First-principles data

amorphous Ga2O3, Ga atom (bonded to 4 O; 3.20 Å from the defect) at an O vacancy holding one H (charge +1; as H on metal; the missing O was bonded to 3 Ga; nearest metals Ga at 1.9 Å, Ga at 2.2 Å, Ga at 2.2 Å, Ga at 3.2 Å and Ga at 3.4 Å) / DFT (r2SCAN) (remark: not checked against measurements; a learned potential made the glass; without the cell's charged background, about 0.2 eV higher per unit of positive charge; with the core hole its sign may differ) / initial-state gallium 1s core-electron binding energy minus its mean value in the film without defects: 0.12 eV / change in the atom's initial-state Ga 1s binding energy on introducing the defect: 0.08 eV
the aqueous cleavage of the Hf-O bond of Hf(OH)3-OHf(OH)3 (a cluster model of HfO2) by H2PO4⁻, 3 further explicit waters, etchant at 1 mol/L, a path on which the metal first binds the new group / LC-ωPBE-D3(BJ)/SMD//B3LYP-D4 (remark: this method missed its lab check; includes the metal's uptake of water; the metal may hold too few waters; forms with a further bridge, which can be much lower, were left out) / ΔG of the reactant complex vs. separated reactants (25 °C): -97.1 kJ mol⁻¹ / relative Gibbs energy of TS1 (Hf-O formation, 25 °C, separated reactants taken as zero): -89.9 kJ mol⁻¹ / relative free energy of the pre-cleavage intermediate carrying a new non-aqua ligand on the metal (25 °C, sum of isolated reactants set to zero): -146.7 kJ mol⁻¹ / ΔG(TS2, Hf–O cleavage + H transfer) vs. separated reactants at 25 °C: -103.6 kJ mol⁻¹ / product-complex free energy at 25 °C, referenced to the free reactants: -115.8 kJ mol⁻¹
HfZrO4 [Pc], La on Hf's site next to W on Hf's site, an ordered alloy, in its lowest form at each charge / DFT (r2SCAN) (remark: its two charges lie on unlike sites or axes; not checked against measurements) / trap level E_t − E_v (0/-1): 3.03 eV / pressure coefficient of ε(0/-1) − E_V: 12 meV/GPa / pressure coefficient of E_C − ε(0/-1): 1 meV/GPa
α-Al2O3(0001) covered by 5.1 terminal OH and 5.1 bridging OH groups per nm², etch step *Al + *OH + HBr(g) → *Al-Br + H2O(g) (HBr turning OH into H2O), cell area 1.37 nm² / r2SCAN+rVV10 (remark: other bonds change too; the saddle covers only a later part of the step; charges from the smooth valence density) / Bader charge of the reacting Al atom at the transition state: 2.48 e / Bader charge of the reacting O atom at the transition state: -1.43 e / Bader charge of the reacting Br atom at the transition state: -0.70 e / Bader charge of the reacting H atom at the transition state: 0.69 e
amorphous phase of TiSi2O6, one Ar atom, static structure, most stable location in one simulation box, center-to-nearest-atom distance in undisturbed glass: 3.07 Å, shortest contact: Ar···O 3.14 Å / r2SCAN+rVV10 (remark: a learned potential made the glass) / atoms-in-molecules (AIM) charge on argon: 0.00 e / largest shift in position of a host atom: 0.06 Å / strain energy E_strain of the host glass: 0.01 eV
elementary step BH2OCH(CH2N(CH3)2)(CH3)* → BH2* + dmap* over Ni(111), dmap: 1-dimethylamino-2-propoxide / harmonic transition-state theory on RPBE//rev-vdW-DF2 (remark: a lower, chelated state may have been missed) / lg(k_fwd/s⁻¹) at 200 °C: -0.7 / lg(k_fwd/s⁻¹) at 300 °C: 1.7 / lg(k_fwd/s⁻¹) at 400 °C: 3.4
CH3NH2* → CH3* + NH2* on the Al/Cu-terminated θ-CuAl2(101) surface / r2SCAN+rVV10//rev-vdW-DF2 (remark: not checked against measurements) / ΔE_rxn (species adsorbed separately): -0.88 eV
NbC [Fm-3m], F trapped at a vacancy of Nb, F next to 5 Nb and 7 C, host C displaced off the lattice sites / DFT (r2SCAN) (remark: rough, from a coarse k-mesh) / relaxation volume: 0.7 Å3